PBEsol gives orthorhombic CaMg2CdTe3Se (Immm, #71) a mean electron effective mass of 0.22 electron masses.
WC gives tetragonal Y2VAsO8 (I-4m2, #119) a mean electron effective mass of 2.15 electron masses.
HSE06+D3 predicts that monoclinic SnSSe (C2/m, #12) has a mean electron effective mass of 0.52 electron masses.
WC predicts that monoclinic MgCd3HgTe5 (Cm, #8) has a mean electron effective mass of 0.05 electron masses.
r²SCAN predicts that monoclinic KAlSeS (C2, #5) has a mean electron effective mass of 0.31 electron masses.
PBEsol predicts that orthorhombic LaTaN2O (Pbcm, #57) has a mean electron effective mass of 0.77 electron masses.
r²SCAN gives tetragonal BeCN2 (I-4m2, #119) a mean electron effective mass of 0.74 electron masses.
r2SCAN+D3(BJ) predicts that a sheet of ZrSnSSe3 (Pm) (1 layer) has a mean electron effective mass of 0.64 electron masses.
PBEsol gives NaLiZnO2 (C2/m) a mean electron effective mass of 0.35 electron masses.
PBEsol predicts that Ag3Ga2AlS6 (I-4) has a mean electron effective mass of 0.16 electron masses.
LDA predicts that rhombohedral BiScO3 (R3c, #161) has a mean electron effective mass of 0.75 electron masses.
HSE06+D3 predicts that a sheet of YSiTe3 (P-31m) (2 layers) has a mean electron effective mass of 0.33 electron masses.
mBEEF predicts that KRbAl2As2O (P-1) has a mean electron effective mass of 0.35 electron masses.
PBEsol predicts that tetragonal Tl2PtCl5Br (I4mm, #107) has a mean electron effective mass of 0.55 electron masses.
TASK gives monoclinic Al3GaBP5 (Cm, #8) a mean electron effective mass of 0.35 electron masses.
BLYP gives Li6TaNbO8 (P-1) a mean electron effective mass of 1.11 electron masses.
r2SCAN-L gives hexagonal BaAl2Ga2O7 (P6_3/m, #176) a mean electron effective mass of 0.38 electron masses.
HSE06 predicts that rhombohedral CuCoS2 (R-3m, #166) has a mean electron effective mass of 0.49 electron masses.
PBEsol predicts that tetragonal RbMgSb (P4/nmm, #129) has a mean electron effective mass of 0.28 electron masses.
r²SCAN predicts that Ni2V2O7 (C2/m) has a mean electron effective mass of 1.88 electron masses.
r²SCAN predicts that Mg2ZnN2 (C2/m) has a mean electron effective mass of 0.21 electron masses.
LDA gives cubic CsCdCl3 a mean electron effective mass of 0.22 electron masses.
PBEsol gives Ba3SrSn2O8 (Cm) a mean electron effective mass of 0.38 electron masses.
PBEsol gives tetragonal ScTiTaO6 (P4_2nm, #102) a mean electron effective mass of 1.86 electron masses.